Calculated properties

[SOGGA11] Ni3Ag3Ga2 (Pmmm): volume per atom = 15.0 Å³/atom